DFT results

tungsten molybdenum carbide WMo6C7 (space group No. 8) by PET-OMat-S (machine-learned potential) -> Voigt–Reuss–Hill shear modulus 232.7 GPa, E_Hill 571.4 GPa
Ni4GeSi3 (space group R3) by DFT (PBEsol) -> lattice constant a 6.371 Å, c 7.911 Å, mass per unit volume 7.017 g/cm3, avg. NN distance r_NN 2.365 Å
AlSb (aluminum antimonide) (space group No. 187) by DFT (PBE) -> mass per unit volume 5.379 g/cm3, avg. NN distance r_NN 3.130 Å, lattice constant a 3.254 Å, c 5.006 Å, mean bond length between the Al site and its 12 nearest neighbours 3.192 Å [measured: AlSb (zincblende, F-43m): density 4.23 g/cm³]
rutile tin dioxide, -2% biaxial strain in the (001) plane by HSE06@PBE -> calculated E_g 2.55 eV [measured: unstrained SnO2 (rutile, P42/mnm): band gap 3.6 eV (single crystal)]
niobium tungsten silicide NbW2Si6 (space group No. 21) by PET-MAD-S 1.6 (machine-learned potential) -> Voigt–Reuss–Hill shear modulus 149.9 GPa, E_Hill 355.6 GPa
scandium indium aluminum nitride Sc2InAl3N6 (space group No. 38) by DFT (PBE) (remark: doubtful) -> d_max from Al to its first coordination shell 2.252 Å
HfSiC2 (space group No. 186) by HSE06@PBE -> calculated E_g 1.88 eV
MoSSe, two-dimensional crystal, +3% biaxial strain in its plane by SCAN -> calculated E_g 1.10 eV
In2Ga2SSe3, sheet by HSE06 hybrid DFT -> calculated E_g 2.40 eV
ordered NiGe0.5Si0.5 (space group No. 11) by DFT-LDA -> mean density of states in a window of roughly ±0.2 eV centred on E_F 0.291 states/eV per atom
Pb-Bi compound Pb2Bi (space group No. 191) by SevenNet-0 (machine-learned potential) -> c11 46.58 GPa, c12 43.62 GPa, c13 30.00 GPa, c33 71.13 GPa, c44 -1.60 GPa
GaTe (gallium telluride), two-dimensional crystal, +2% uniaxial strain in its plane, at right angles to a shortest lattice vector by HSE06 hybrid DFT -> calculated E_g 2.14 eV
Zr-Co compound ZrCo2 (space group No. 227), +1.5% biaxial strain in the (001) plane by r2SCAN meta-GGA -> mean density of states in a window of roughly ±0.2 eV centred on E_F 1.243 states/eV per atom, strain energy per atom 5.559 meV atom⁻¹, average in-plane stress (σ_xx + σ_yy)/2 (tensile > 0) 4.241 GPa
InGaAlP3 (space group P3m1), +0.75% biaxial strain in the (11-20) plane by PBE+D3(BJ) -> hole effective mass (harmonic mean over directions) 0.274 m₀
Na2Li2Se3O (space group P3m1) by r2SCAN+D4 -> conduction-band effective mass 0.41 m₀
lithium rhodium scandium oxide Li2RhScO4 (space group No. 164) by SCAN (remark: doubtful: the cell isn't fully relaxed) -> conduction-band effective mass 0.98 m₀
gallium scandium oxide GaSc3O6 (space group No. 146) by SevenNet-l3i5 (machine-learned potential) -> heat of formation -3.07 eV/atom
magnesium cadmium zinc oxide MgCdZn4O6 (space group No. 10), -0.8% biaxial strain in the (001) plane by r2SCAN meta-GGA -> lattice constant a 5.315 Å, b lattice parameter 3.044 Å, c 7.565 Å, mass per unit volume 6.706 g/cm3, avg. NN distance r_NN 2.130 Å, shortest center-to-vertex distance in the Mg coordination polyhedron 2.143 Å
Mo2SSe2Te (space group No. 156), +0.5% biaxial strain in the (0001) plane by WC -> conduction-band effective mass 0.68 m₀
Rb2TiF6 (space group P-3m1) by DFT (PBE) (remark: without LO-TO splitting) -> maximum zone-center phonon frequency (no LO-TO splitting) 565 1/cm
RhNiAl2 (space group P4/mmm), at 6 GPa by DFT (PBE) (remark: without LO-TO splitting) -> maximum zone-center phonon frequency (no LO-TO splitting) 406 1/cm
NbRhCoAg (space group Pmmm) by r2SCAN meta-GGA -> V/N 14.4 Å³ per atom
ordered GaP0.5As0.5 (space group No. 8), +1.2% biaxial strain in the (010) plane by GFN1-xTB (tight binding) -> V/N 24.8 Å³ per atom
tantalum niobium carbide TaNb2C3 (space group No. 71) by PET-OMAD-S (machine-learned potential) (remark: without LO-TO splitting) -> maximum zone-center phonon frequency (no LO-TO splitting) 641 1/cm
gallium aluminum arsenide GaAl2As3 (space group No. 119), +2% uniaxial strain along [001] by HSE06@PBE -> calculated E_g 1.99 eV
Sc2Bi2SeTe5, two-dimensional crystal by DFT (PBE) -> conduction-band effective mass 0.18 m₀
Sn2Ge3Se3Te2 (space group No. 160) by DFT (PBE) -> lowest optical phonon frequency at Γ (imaginary shown as negative) 26.43 1/cm
PbSnSSe (space group C2) by PET-OMAD-S (machine-learned potential) -> V/N 26.1 Å³ per atom
indium gallium antimonide In6GaSb7 (space group No. 160), +1.6% biaxial strain in the (0001) plane, other dimensions held by DFT (PBE) (remark: doubtful) -> mean density of states in a window of roughly ±0.4 eV centred on E_F 0.068 states/eV per atom
Ge5S4Se6 (space group P-3m1) by vdW-DF-C09 -> V/N 21.1 Å³ per atom
CdCrSTe (space group No. 156), +0.5% uniaxial strain along [1-100] by DFT (PBE) -> net spin moment 0.91 Bohr magnetons per atom
In2GaAlP4 (space group P-4m2), +1% biaxial strain in the (001) plane by PET-OMat-S (machine-learned potential) -> V/N 23.7 Å³ per atom